DFT results

Ru-on-Ru(0001) thermal ALD (Ru(η4-C4H6)(PhEt) → O₂ → H₂), doses: 10 Pa for 2 s then 100 Pa for 10 s then 100 Pa for 10 s, with 5 s purges, PhEt: ethylbenzene / a mean-field microkinetic model on optB88-vdW//rev-vdW-DF2 (worse than guessing on published processes) (remark: this model missed its lab check; the precursor already loosens a ligand as it lands; the model has no sink for the precursor's carbon, so any that stays limits growth; no sign that the precursor is stable) / upper temperature limit of the ALD window (scanned from 50 to 400 °C): 400 °C
thermal Ir ALD on Ir(111) (Ir(acac)3 + NH₃), doses: 10 Pa for 2 s then 100 Pa for 10 s, with 5 s purges, acac: acetylacetonate / a mean-field microkinetic model on rev-vdW-DF2 (worse than guessing on published processes) (remark: this model missed its lab check; the model has no sink for the precursor's carbon, so any that stays limits growth; no sign that the precursor is stable; rests on which adsorbates are assumed to crowd each other; the precursor may go on decomposing, so the real window may end far lower; the film may be impure) / upper temperature limit of the ALD window (scanned from 50 to 400 °C): 400 °C
thermal ALD of RuSi on Ru/Si-terminated CsCl-type RuSi(110) from Ru(chd)(CO)3, then SiHCl3, then H2, doses: 10 Pa for 2 s then 100 Pa for 10 s then 100 Pa for 10 s, with 5 s purges, chd: 1,3-cyclohexadiene / a mean-field microkinetic model on optB88-vdW//rev-vdW-DF2 (worse than guessing on published processes) (remark: this model missed its lab check; growth from the precursor alone may be false; the model has no sink for the precursor's carbon, so any that stays limits growth; no sign that the precursor is stable; some by-products' volatility is assumed; a dose's limit may be the assumed depth at some temperatures) / upper temperature limit of the ALD window (scanned from 50 to 400 °C): 350 °C
thermal atomic layer deposition of rhodium on Rh(111) with (EtCp)Rh(CHD) followed by NH₃ and then H₂, doses: 10 Pa for 2 s then 100 Pa for 10 s then 100 Pa for 10 s, with 5 s purges, chd: 1,3-cyclohexadiene / a mean-field microkinetic model on optB88-vdW//rev-vdW-DF2 (worse than guessing on published processes) (remark: this model missed its lab check; the model has no sink for the precursor's carbon, so any that stays limits growth; no sign that the precursor is stable) / upper temperature limit of the ALD window (scanned from 50 to 400 °C): 400 °C